Computed values

- Ba2AlNbO6 [Fm-3m]: SevenNet-l3i5 (machine-learned potential) G_VRH 86.72 GPa, polycrystalline Young's modulus (Hill) 220.4 GPa, Poisson's ratio νH in the Hill approximation 0.271, polycrystalline longitudinal sound velocity 6.672 km s⁻¹, aggregate shear-wave velocity VS 3.742 km s⁻¹, Debye temperature from elastic wave velocities 525.2 K
- Pb2ZnSSe2 [Imm2]: MACE-MPA-0 (machine-learned potential) G_VRH 8.00 GPa, polycrystalline Young's modulus (Hill) 20.97 GPa, Poisson's ratio νH in the Hill approximation 0.311, polycrystalline longitudinal sound velocity 2.115 km s⁻¹, aggregate shear-wave velocity VS 1.109 km s⁻¹, Debye temperature from elastic wave velocities 120.9 K
- CsCdTlCl6 [P312]: MACE-MPA-0 (machine-learned potential) G_VRH 4.18 GPa, polycrystalline Young's modulus (Hill) 10.70 GPa, single-crystal elastic constant C11 24.04 GPa, single-crystal elastic constant C12 11.95 GPa, single-crystal elastic constant C13 3.95 GPa, single-crystal elastic constant C33 6.14 GPa
- BaAgP [P63/mmc]: r2SCAN meta-GGA G_VRH 35.88 GPa, polycrystalline Young's modulus (Hill) 88.78 GPa, single-crystal elastic constant C11 120.9 GPa, single-crystal elastic constant C12 36.65 GPa, single-crystal elastic constant C13 29.98 GPa
- Y2Ir2In [Immm]: PET-OMat-S (machine-learned potential) G_VRH 34.17 GPa, polycrystalline Young's modulus (Hill) 92.99 GPa, Poisson's ratio νH in the Hill approximation 0.360, polycrystalline longitudinal sound velocity 3.890 km s⁻¹, aggregate shear-wave velocity VS 1.817 km s⁻¹, Debye temperature from elastic wave velocities 218.3 K
- Ga6Si5 [R-3c]: DFT (PBEsol) G_VRH 51.46 GPa, polycrystalline Young's modulus (Hill) 126.6 GPa, single-crystal elastic constant C11 142.4 GPa, single-crystal elastic constant C12 42.15 GPa, single-crystal elastic constant C13 44.30 GPa
- KRbAg2O4 [Amm2]: MACE-MPA-0 (machine-learned potential) G_VRH 14.33 GPa, polycrystalline Young's modulus (Hill) 37.29 GPa, Γ-point frequency of the computational cell's topmost phonon branch 528.0 1/cm, mixing energy relative to RbAgO2 and KAgO2 in the Cmcm structure 1.938 meV/atom, Poisson's ratio νH in the Hill approximation 0.301, polycrystalline longitudinal sound velocity 3.566 km s⁻¹
- PbGe9 [R3m]: MACE-MPA-0 (machine-learned potential) G_VRH 30.35 GPa, polycrystalline Young's modulus (Hill) 78.45 GPa, single-crystal elastic constant C11 109.2 GPa, single-crystal elastic constant C12 41.39 GPa, single-crystal elastic constant C13 37.31 GPa, single-crystal elastic constant C33 115.9 GPa
- TiZn2Ga [P4/mmm]: PET-OMat-S (machine-learned potential) G_VRH 59.90 GPa, polycrystalline Young's modulus (Hill) 148.8 GPa, single-crystal elastic constant C11 161.8 GPa, single-crystal elastic constant C12 76.15 GPa, single-crystal elastic constant C13 56.99 GPa, single-crystal elastic constant C33 162.1 GPa
- ordered KLiSe0.5S0.5 [Imma]: PET-OMAD-S (machine-learned potential) G_VRH 16.36 GPa, polycrystalline Young's modulus (Hill) 40.64 GPa, Γ-point frequency of the computational cell's topmost phonon branch 387.0 1/cm, mixing energy relative to KLiSe and KLiS in the P4/nmm structure 4.309 meV/atom, Poisson's ratio νH in the Hill approximation 0.242, polycrystalline longitudinal sound velocity 4.376 km s⁻¹
- Cs4AuBr3 [Cmmm]: GAM G_VRH 5.23 GPa, polycrystalline Young's modulus (Hill) 13.52 GPa, Poisson's ratio νH in the Hill approximation 0.293, polycrystalline longitudinal sound velocity 2.141 km s⁻¹, aggregate shear-wave velocity VS 1.158 km s⁻¹
- Cu2TlGaSe4 [I-42m]: DFT-LDA G_VRH 24.52 GPa, polycrystalline Young's modulus (Hill) 65.68 GPa, single-crystal elastic constant C11 88.37 GPa, single-crystal elastic constant C12 57.66 GPa, single-crystal elastic constant C13 58.69 GPa, single-crystal elastic constant C33 86.56 GPa